Computed values

Within r2SCAN meta-GGA, CaCdUF8 (space group I-4m2, tetragonal) (remark: the magnetic order is undecided) is found to have a magnetization M of 0.18 Bohr magnetons per atom. Within r²SCAN+U, sodium manganese trichloride (space group P-6c2, hexagonal) is found to have a magnetization M of 0.00 Bohr magnetons per atom. LiMgP (space group P63mc, hexagonal) was studied in LAK, where its magnetization M equals 0.00 Bohr magnetons per atom. Li3OF (space group P63/mmc) was studied in r2SCAN meta-GGA, where its magnetization M equals 0.00 Bohr magnetons per atom. Within r2SCAN meta-GGA, Ta2NiB2 (space group Immm, orthorhombic) is found to have a magnetization M of 0.00 Bohr magnetons per atom. HfSeS (space group Pnma) was studied in DFT (PBE), where its magnetization M equals 0.00 Bohr magnetons per atom. BiAlSe3 (space group Ama2) was studied in r²SCAN+rVV10, where its magnetization M equals 0.00 Bohr magnetons per atom. hexagonal cerium phosphate was studied in r²SCAN+U (remark: the magnetic order is undecided), where its magnetization M equals 0.06 Bohr magnetons per atom. SrCdBi2 (space group I4/mmm, tetragonal) was studied in r²SCAN+rVV10, where its magnetization M equals 0.00 Bohr magnetons per atom. Within r²SCAN+U, Sc2V7O10 (space group P1) is found to have a magnetization M of 0.00 Bohr magnetons per atom. Within r2SCAN meta-GGA, EuH2B2O3 (space group P321, trigonal) is found to have a magnetization M of 0.88 Bohr magnetons per atom. Within r²SCAN+U, Li2NbV3O8 (space group P4332, cubic) (remark: the magnetic order is undecided) is found to have a magnetization M of 0.43 Bohr magnetons per atom. Within HSE06 hybrid DFT, lead bismuth oxyiodide (space group Cmcm, orthorhombic) is found to have a magnetization M of 0.00 Bohr magnetons per atom. Rb3CoO3Br (space group P-1, triclinic) was studied in r²SCAN+U, where its magnetization M equals 0.00 Bohr magnetons per atom. Within r²SCAN+U, Ca2FeWO6 (space group P-1, triclinic) is found to have a magnetization M of 0.00 Bohr magnetons per atom. MgPdAs (space group Pnma, orthorhombic) was studied in r2SCAN meta-GGA, where its magnetization M equals 0.00 Bohr magnetons per atom.